DFT (PBEsol) gives Pb substituting for In in CuPt-ordered InGaP2 in R3m (1 in 7) a cell length a of 4.012 Å, a length of lattice vector c of 19.87 Å, an average bond length at the dopant site (4 nearest neighbors) of 2.642 Å and a relative change in volume per atom of 1.670 %.